At the DFT (r2SCAN) level, the (0001) surface of Mg3YZn3 (P63/m) (6.8 Å film) shows an average nearest-neighbour interatomic distance of 2.775 Å, a separation of the film's two opposite outermost atomic planes of 4.775 Å and a shortest interatomic distance of 2.661 Å.